Computed values

According to r2SCAN meta-GGA, AlGa2La5 (space group No. 140) has a N(EF) of 1.00 per eV per atom.
According to r2SCAN meta-GGA, OsK4O4 (space group No. 87) has a maximum spin moment within an atomic sphere of 0.81 Bohr magnetons.
At the r2SCAN meta-GGA level, Mg9Si5 (space group No. 148) shows an enthalpy of formation of -0.13 eV per atom.
According to r2SCAN meta-GGA, Bi2Rh3S2 (space group No. 199) has a DOS at the Fermi level (SOC included) of 0.72 per eV per atom.